{"formula": "Ca3PtAl3Sn2", "sg": "P-62m, #189", "xc": "DFT-PBEsol", "calculated bandgap energy [eV]": 0.0}